| compound | space group | case | theory | remark | ²⁹Si a_iso [MHz] | ²⁹Si dipolar hyperfine coupling T (A∥ = a_iso + 2T) [MHz] |
|---|---|---|---|---|---|---|
| α-quartz SiO₂ | - | scandium substituting for silicon (ScSi), charge 0, spin 1/2, about C1 symmetry, nucleus: Si with 4 O at 1.60 to 1.63 Å, 3.47 Å from the atom with the most spin | r2SCAN on HSE06 geometries | HSE06, which gave the structure, may spread the hole too far; the isotropic part lacks core polarization | 3.88 | -0.42 |
| zinc-blende SiGe | - | silicon vacancy (VSi), an ordered alloy, charge -2, spin 1, about C3v symmetry, nucleus: Si with 4 Ge at 2.40 to 2.41 Å, 6.22 Å from the atom with the most spin, mean of 6 alike | r2SCAN on HSE06 geometries | the ground state is unsure; the isotropic part lacks core polarization | -6.13 | -1.09 |
| β-Si₃N₄ | - | germanium substituting for silicon (GeSi), charge -1, spin 1/2, about Cs symmetry, nucleus: Si with 4 N at 1.71 to 1.74 Å, 5.88 Å from the atom with the most spin, mean of 2 alike | r2SCAN on HSE06 geometries | this charge is never the stable one; the isotropic part lacks core polarization | -16.5 | -0.82 |
| diamond cubic Si | Fd-3m | Ga on Si's site next to interstitial Fe, charge +1, spin 2, about Cs symmetry, nucleus: Si with 4 Si at 2.35 to 2.36 Å, 4.8 Å from the atom with the most spin, mean of 2 alike | r2SCAN on HSE06 geometries | the isotropic part lacks core polarization | -3.70 | -1.51 |
| 4H-SiC | - | nickel substituting for silicon (NiSi), 4H polytype, charge -1, spin 3/2, on the hexagonal site of Si, about C3v symmetry, nucleus: Si with 4 C at 1.85 to 1.90 Å, 3.08 Å from the atom with the most spin, mean of 3 alike | DD-PBE0 on HSE06 geometries | the isotropic part lacks core polarization | -0.91 | -0.56 |
| sinoite (Si₂N₂O) | - | nitrogen-on-oxygen antisite defect (NO), charge +1, spin 1, about Cs symmetry, nucleus: Si with 1 O at 1.62 Å and 3 N at 1.71 to 1.74 Å, 3.57 Å from the atom with the most spin, mean of 2 alike | r2SCAN on HSE06 geometries | HSE06, which gave the structure, may spread the hole too far; the isotropic part lacks core polarization | 2.42 | -0.23 |